Q: What does r²SCAN give for Ca2LaNbO6 in I4/m?
A: The ρ is 4.676 g/cm^3, the mean nearest-neighbour distance is 2.121 angstrom, the lattice constant a is 5.837 angstrom, the unit cell dimension c is 8.504 angstrom and the mean Ca–neighbor distance (8 nearest neighbors) is 2.720 angstrom.